Within r2SCAN with semicore states, an O atom (bonded to 2 In and 2 Zn at 1.93 to 2.26 Å) in amorphous InGaZnO_x (In/Ga/Zn molar ratio 5/1/3) (non-defective cell, melt-quench realization 4) (remark: such values missed their lab check; a learned potential made the glass) is found to have a ¹⁷O quadrupole coupling constant (C_Q) of -1.91 MHz. Within DFT (LDA), Al-substituted polar orthorhombic ZrO2 with Al on 6.25% of cation sites and 1.56% of the O sites vacant to compensate it ((001) film, +2% biaxial strain, one Zr30Al2O63 SQS) (remark: not checked against measurements; the polar phase is strongly distorted) is found to have a lattice constant a of 5.293 Å, a lattice parameter b of 5.100 Å and a c-axis length of 4.957 Å. Within RPBE//rev-vdW-DF2, Ir3Si5 (P2_1/c) (remark: not checked against measurements) is found to have a harmonic ΔG of formation at 200 °C of -0.595 eV/atom, a harmonic ΔG of formation at 300 °C of -0.594 eV/atom and a harmonic ΔG of formation at 400 °C of -0.592 eV/atom. A W dopant on a Ce site in fluorite CeO2 was studied in DD-RSH-CAM, where its E_ZPL (hole capture, initial charge +1) equals 3.51 eV, its relaxation energy for hole capture in charge state +1 equals 1.08 eV, its average phonon energy for hole capture in charge state +1 equals 64 meV, its lower bound on the Huang–Rhys factor S for hole capture in charge state +1 equals 16.9, its classical hole capture barrier (q = +1) equals 1.36 eV and its emission peak energy for radiative hole capture in charge state +1 equals 2.43 eV. Within transition-state theory on r2SCAN+rVV10, the reaction O-H* + Hf(NMe2)4 → O-Hf(NMe2)3* + HNMe2 (Hf(NMe2)4 = tetrakis(dimethylamido)hafnium) at a full inhibitor layer of pyrrole (bound by pyrrole + OH* → C4H4N* + H2O; 3.3 per nm²), less one molecule per cell, on amorphous HfO2 with 6.7 OH per nm² (1.19 nm² cell, gas at 10 Pa) (remark: not checked against measurements; from a constrained structure, not a true saddle; one patch of a glass that a learned potential made; the top may be a constrained point on the way into the layer; with estimated vibrations) is found to have a log₁₀ of the net reaction rate per surface site (s⁻¹) at 150 °C, side reactions ignored of 2.7, a log₁₀ of the net reaction rate per surface site (s⁻¹) at 250 °C, side reactions ignored of 0.7 and a log₁₀ of the net reaction rate per surface site (s⁻¹) at 350 °C, side reactions ignored of -0.6. the elementary step CHCHCHCHC* + O* → CHCCHCHC* + OH* on Ni(111) was studied in rev-vdW-DF2 (remark: a much lower path may exist), where its carbon-hydrogen distance in the activated complex (bond being broken) equals 1.33 Å, its length of the forming H-O bond in the transition state equals 1.38 Å, its absolute value of the transition-state imaginary frequency, frozen slab equals 1167 cm⁻¹, its net adsorbate charge at the transition state from Bader analysis equals -1.49 e and its ZPVE correction to the forward barrier height equals -0.18 eV. A H dopant on a Se site in As2Se3 (C2/m) (4i Wyckoff site, 3 As neighbours, mean distance 2.64 Å) was studied in r2SCAN+rVV10 with HSE06 band edges (remark: this method missed its lab check), where its maximum stable charge state equals 1 e and its lowest stable charge state equals -1 e. Within harmonic transition-state theory on rev-vdW-DF2, the decomposition of chemisorbed or physisorbed AlH2I to surface-bound AlH2 and I on Al/Ni-terminated NiAl(110) (remark: this method missed its lab check on barriers) is found to have a log10(k1/s⁻¹), forward step, T = 200 °C of 12.3, a log10(k1/s⁻¹), forward step, T = 300 °C of 12.4, a log10(k1/s⁻¹), forward step, T = 400 °C of 12.5, a base-10 logarithm of the per-site reverse rate constant in s⁻¹ at 300 °C and unit coverages of 10.7 and a log10 of the reactive sticking coefficient at 300 °C of 0.0. The reaction BCl3(g) + H* → BCl2* + HCl(g) (exchange with a surface group; the two bonds swap partners) at a surface Ge atom on H-covered Ge(111) (1.25 nm² cell) was studied in RPBE//r2SCAN+rVV10 (remark: not checked against measurements), where its E_ads of the unreacted molecule (negative = bound) equals 0.44 eV, its ΔE_rxn from the separated reactants to the separated products equals 0.84 eV, its reaction energy excluding product desorption (separated reactants to adsorbed products) equals 0.91 eV and its product desorption energy equals -0.07 eV. Cu_Se in free-standing monolayer 2H-WSe2 was studied in rev-vdW-DF2 (remark: not checked against measurements), where its formation energy when neutral (from fcc Cu and solid Se) equals 3.44 eV. Within DD-r2SCAN, Pt at an interstitial site in beta-Si3N4 (lowest-energy configuration for each charge state) (remark: not checked against measurements) is found to have a lowest principal value of the force dipole tensor at defect charge q = 0 (positive when it dilates the crystal) of 5.1 eV, an intermediate eigenvalue of the elastic dipole tensor in charge state 0 (positive for lattice expansion) of 5.1 eV and a maximum eigenvalue of the elastic dipole tensor Pij for q = 0 (positive = expansive) of 7.7 eV. Within transition-state theory on rev-vdW-DF2//r2SCAN+rVV10 (no better than guessing on published processes), the initial uptake of (tert-butyl)phosphine with no inhibitor on bare Si(100), with buckled dimers (p(2×2)) versus dried amorphous SiO2, with strained, exposed Si and 1.4 free OH per nm² (precursor at 10 Pa) (remark: this method missed its lab check on sticking probabilities; first steps on ideal surfaces, not a film's selectivity; one patch of a glass that a learned potential made; the limits are for a further step that takes 1 s or no time; the slab has a lower form; this approach missed its lab check on selectivity; uptake on bare Si may be too low) is found to have a lower bound on log10 of the ratio of the uptake rate on bare Si to that on dried SiO2 at 400 °C of -0.3, a lower bound on log10 of the ratio of the uptake rate on bare Si to that on dried SiO2 at 500 °C of -0.7, a lower bound on log10 of the ratio of the uptake rate on bare Si to that on dried SiO2 at 600 °C of -0.6, a high end of the range of log10 uptake rate ratios for bare Si over dried SiO2 at 400 °C of 9.0, a high end of the range of log10 uptake rate ratios for bare Si over dried SiO2 at 500 °C of 10.0 and a high end of the range of log10 uptake rate ratios for bare Si over dried SiO2 at 600 °C of 10.8. N(O) substitutional point defect at the 180° domain wall with (010) wall plane in FE orthorhombic Pca2_1 ZrO2 (DW: locally Pbca (tetragonal pattern inverted, polar layers in register), charge: -1, defect position in nonpolar parent cell: (0.25, 0.75, 0.25), site: 3-fold O, DW area per defect: 54 Å²) was studied in r2SCAN+rVV10, where its shortest bond length of N at its most favourable position at the domain wall equals 2.01 Å, its Bader charge on N at the lowest-energy domain-wall site equals -1.65 e, its d_min(N) in the preferred domain equals 2.00 Å and its Bader partial charge of the nitrogen atom in its preferred domain equals -1.65 e. Within optB88-vdW//rev-vdW-DF2, atomic phosphorus on the Si-terminated (011) face of PtSi (axes b < a < c) (simulation cell of 1.58 nm² in the surface plane) (remark: not checked against measurements; the surface itself rearranges) is found to have an E_form per adsorbate (mean, 12.7 nm⁻², reference states PH3(g), H2(g)) of -0.37 eV and an E_form per adsorbate (mean, 15.2 nm⁻², reference states PH3(g), H2(g)) of -0.25 eV. cyclo[C(CH(CH3)2)CHCH2C(CH3)CHCH] adsorbed on Ru(10-11) was studied in rev-vdW-DF2, where its closest C(ads)–Ru(surf) contact equals 2.16 Å and its d_max(C-C) within the adsorbate equals 1.54 Å. A freestanding 1.2 nm (110) film of CoAl (Pm-3m) (6 layers of atoms, upper face decorated with ordered oxygen adatoms (8.9 nm⁻²), J ∥ [001], T = 300 K) was studied in RPBE on rescaled PBEsol geometries (remark: not checked against measurements), where its G_ball/W equals 10.7 G₀/nm, its ballistic conductance per unit area equals 0.682 ×10¹⁵ S/m², its ballistic conductance per unit area normalised by its bulk value equals 1.46, its conductivity relative to bulk at the same constant relaxation time equals 0.976 and its fraction of the adsorbate-free film's ballistic conductance along the same lattice direction equals 1.05.